Calculated properties

DFT-HSE06 predicts that N-decorated O vacancy near the interface of amorphous SiO2 on amorphous InGaZnO4 (d_int = 1.2 Å (in a-InGaZnO4, from interface #2)) (remark: one site in one model) has a M_tot (spin) for charge state +1 of 0.00 μB, a shortest bond length of the N atom, to O, charge state +1 of 1.462 Å and an intrinsic atomic orbital (IAO) partial charge of N in charge state +1 of -0.62 e. DFT-HSE06 predicts that a Si vacancy near the SiO2/4H-SiC interface, with SiO2 on both polar faces (0.7 Å into the 4H-SiC from interface 1, the Si face, (0001), of 4H-SiC against SiO2, at a site bonded to 3 C + 1 O) (remark: one site in one model) has a M_tot (spin) for charge state -4 of 0.00 μB and a R_min(C-C) across the vacancy (charge -4) of 3.30 Å. DFT-HSE06 gives an O vacancy near the interface of SiO2 on Si(110) (3.5 Å into the amorphous SiO2 from interface 1, at a site bonded to 2 Si) (remark: one site in one model) a M_tot (spin) for charge state 0 of 0.00 μB and a R_min(Si-Si) across the vacancy (charge 0) of 2.43 Å.